DFT-r2SCAN gives Ca2Al3Zr14N19 (P3m1) a net magnetic moment μ of 0.0 Bohr magnetons per atom.
HSEsol gives orthorhombic AsAuP2Si2 (Cmc2_1, #36) an average volume per atom of 20 Å³ per atom.